Computed values

SrAuGe3 (I4mm) by r²SCAN => E_form -0.41 eV/atom